Computed values

* bare, unpassivated (111) Cu$_{2}$O, surface Cu atom (bonded to O, and to Cl of the adsorbate; 0.7 Å below the adsorbate-free surface's top heavy atom) beside reacted SiH2Cl2 (split into ClH2Si (on Cu and O) and Cl (on Cu)), coverage 0.81 per nm²: r2SCAN ΔSCF on r2SCAN+rVV10 geometries (remark: its lab check passed, but had no case like this; another termination may be more stable; the surface is metastable, as it has a lower form; includes a rearrangement of the slab; its calibration, in a metal, may not carry over; other products may be lower; less sure for a transition metal in a compound) core-level Cu 2p3/2 binding energy (from the vacuum level of the adsorbate-free surface, calibrated to one measured line) 937.72 eV
* bare (100)-oriented copper surface, surface Cu atom (bonded to 8 Cu, and to Zn of the adsorbate; level with the adsorbate-free surface's top heavy atom; one of 4 alike) beside the adsorbed product of the step ZnEt2 → ZnEt* + Et*, coverage 0.99 per nm²: r2SCAN ΔSCF on r2SCAN+rVV10 geometries (remark: its lab check passed, but had no case like this; the product may have lower forms) core-level Cu 2p3/2 binding energy (from the Fermi level, calibrated to one measured line) 932.64 eV, core-level Cu 2p3/2 binding-energy shift (relative to the substrate's own line) -0.16 eV, initial-state part of the Cu 2p3/2 shift (relative to the substrate's own line) -0.32 eV, final-state (screening) part of the Cu 2p3/2 shift (relative to the substrate's own line) 0.16 eV